tetragonal Sr₂RuO₄ (I4₁/acd) | DFT-r2SCAN | net magnetization 0.00 μB/atom
triclinic Ni₄Pt₇ (P-1) | DFT-r2SCAN | net magnetization 0.57 μB/atom
SrNpO2(SeO3)2 (P-1) | DFT-r2SCAN | net magnetization 0.00 μB/atom
rhombohedral K₄YNp₃S₈ (R-3m) | r2SCAN+rVV10 | net magnetization 0.75 μB/atom
HfCo2Al5 (I4/mmm) | DFT-r2SCAN | net magnetization 0.05 μB/atom
trigonal HfZr₂Mn₈Al (P3m1) | DFT-r2SCAN | net magnetization 0.00 μB/atom
monoclinic Na₃Y₂MnO₆ (C2/m) | r2SCAN+U | net magnetization 0.33 μB/atom
monoclinic CsEuAsS₃ (P2₁/c) | r2SCAN+rVV10 | net magnetization 1.17 μB/atom
orthorhombic BaSr₃Ca₂ (Cmcm) | DFT-r2SCAN | net magnetization 0.22 μB/atom
tetragonal TiNi₁₄Si (P4/mmm) | DFT-r2SCAN | net magnetization 0.42 μB/atom
monoclinic Cs₂CaCrI₆ (C2/m) | r2SCAN+U+rVV10 | net magnetization 0.00 μB/atom
CuCr4O12 (C2) | r2SCAN+U | net magnetization 0.06 μB/atom
tetragonal Sc₂CrCo₅B₂ (P4/mbm) | DFT-r2SCAN | net magnetization 0.06 μB/atom
triclinic Li₆Ir₂O₇ (P-1) | DFT-r2SCAN | net magnetization 0.00 μB/atom
Sc2MnGeSi (C2/m) | DFT-r2SCAN | net magnetization 0.00 μB/atom
rhombohedral MgMnCr₂Se₆ (R3) | DFT-r2SCAN | net magnetization 0.90 μB/atom
orthorhombic CrFe₂Rh₅ (Pbam) | DFT-r2SCAN | net magnetization 0.69 μB/atom
rhombohedral La₂Mg₂Co₁₅ (R-3m) | DFT-r2SCAN | net magnetization 1.26 μB/atom
trigonal Ba₆PdAu (P-31c) | DFT-r2SCAN | net magnetization 0.06 μB/atom
cubic Ba₁₂Zn₆Al (Im-3) | DFT-r2SCAN | net magnetization 0.05 μB/atom
rhombohedral RbK₂PuI₆ (R3) | r2SCAN+rVV10 | net magnetization 0.50 μB/atom
orthorhombic PbY₂NpO₈ (Cmmm) | DFT-r2SCAN | net magnetization 0.00 μB/atom
V2Fe5 (I4/mmm) | DFT-r2SCAN | net magnetization 0.00 μB/atom
orthorhombic TaVSn (Cmcm) | DFT-r2SCAN | net magnetization 0.00 μB/atom